DFT results

At the rigid-ion Morse (force field) level, NiO (space group R-3m) (uniaxial strain ∥ [11-20]: +3%) shows a ΔE vs. the undeformed cell of 6.959 meV/atom and a uniaxial stress σ (positive in tension) of 7.944 GPa.